DFT results

Compound; System; Method; Remark; Result
silanol-terminated alpha-quartz SiO2 (0001) surface, 9.7 OH nm⁻², all geminal; etch step (*O)2SiF(OH) + HF(g) + HF(g) → (*O)SiF2(OH) + *OH + HF(g) (HF breaking the Si-O back bond, with a second HF as the proton's relay), lateral cell area of 1.44 nm²; rev-vdW-DF2//r2SCAN+rVV10; "r2SCAN+rVV10 missed its lab check on barriers; a higher saddle may lie on the way; the saddle may be that of another motion"; "activation barrier (from the adsorbed state) 1.67 eV; transition-state energy (relative to the separated reactants) 0.57 eV; reverse barrier (from the adsorbed products) 1.07 eV; overall barrier (largest rise from any state to a later one, desorption included) 1.73 eV"
H-terminated Si(100)-(2×1), one H per surface dimer atom; reaction Si-H* + MoO2Br2 → Si-Br* + MoHO2Br, lateral cell area: 1.18 nm²; rev-vdW-DF2//r2SCAN+rVV10; r2SCAN+rVV10 missed its lab check on barriers; "activation barrier (from the adsorbed state) 0.96 eV; transition-state energy (relative to the separated reactants) 0.55 eV"